First-principles data

- AsFeNa (P4/nmm), W dopant on a Na site (W_{Na}), 1 out of 8: TPSS D(E) averaged from about 0.4 eV below to about 0.4 eV above EF 0.692 states/eV per atom, total spin magnetic moment of the cell 0.005 μB, largest local spin magnetic moment μ_spin 2.051 μB
- C₄HfNb₂Ta (P4/mmm), Sn dopant on a Ta site (Sn_{Ta}), 1 out of 4: DFT (PBEsol) D(E) averaged from about 0.4 eV below to about 0.4 eV above EF 0.312 states/eV per atom
- Cs₂Rb (Fmmm), neutral Rb vacancy (V_{Rb}), calculated in a cell of 27 atoms: revPBE+D3(BJ) D(E) averaged from about 0.4 eV below to about 0.4 eV above EF 1.078 states/eV per atom
- AlGaMo₆ (Pm3̄), neutral Ga vacancy (V_{Ga}), calculated in a cell of 32 atoms: DFT (PBEsol) (remark: doubtful: the average over energy may be far from the value at the Fermi level itself, and can even change the other way) D(E) averaged from about 0.4 eV below to about 0.4 eV above EF 0.465 states/eV per atom